DFT results

* MnFeCo2 (space group P4/mmm, tetragonal): DFT-r2SCAN L* (CIELAB colour) 78, CIE 1976 a* coordinate 1, CIE b* -2, chroma (C*_ab) 2
* Mg5IrAu2 (space group Pbam, orthorhombic): DFT-r2SCAN L* (CIELAB colour) 86, CIE 1976 a* coordinate 0.00, CIE b* 2, chroma (C*_ab) 2
* Ta2NiRh (space group I4/mmm): DFT-r2SCAN L* (CIELAB colour) 84, CIE 1976 a* coordinate -2, CIE b* 7, chroma (C*_ab) 8
* SrRh2Ga2B (space group P4/mmm, tetragonal): DFT-r2SCAN L* (CIELAB colour) 69, CIE 1976 a* coordinate -3, CIE b* -4, chroma (C*_ab) 5
* ZnGaAl4 (space group Cmcm, orthorhombic): DFT-r2SCAN L* (CIELAB colour) 94, CIE 1976 a* coordinate 0.00, CIE b* -2, chroma (C*_ab) 2
* YScInGa (space group P4mm, tetragonal): DFT-r2SCAN L* (CIELAB colour) 81, CIE 1976 a* coordinate 0.00, CIE b* -1, chroma (C*_ab) 1
* TiMnCo (space group Imma, orthorhombic): DFT-r2SCAN L* (CIELAB colour) 81, CIE 1976 a* coordinate 0.00, CIE b* 4, chroma (C*_ab) 4
* La2Mg15Al2 (space group R-3m, rhombohedral): DFT-r2SCAN L* (CIELAB colour) 89, CIE 1976 a* coordinate 1, CIE b* 2, chroma (C*_ab) 2
* ZnGa2Al4 (space group R-3m, rhombohedral): DFT-r2SCAN L* (CIELAB colour) 96, CIE 1976 a* coordinate 0.00, CIE b* 0.00, chroma (C*_ab) 0.00
* Co2Zn (space group I4/mmm, tetragonal): DFT-r2SCAN L* (CIELAB colour) 81, CIE 1976 a* coordinate -3, CIE b* 5, chroma (C*_ab) 6
* Ba2NiTaO6 (space group Fm-3m, cubic): r²SCAN+U L* (CIELAB colour) 26, CIE 1976 a* coordinate -7, CIE b* -15, chroma (C*_ab) 16
* Sc2Ni2Zn3 (space group C2/m): DFT-r2SCAN L* (CIELAB colour) 77, CIE 1976 a* coordinate 3, CIE b* 1, chroma (C*_ab) 3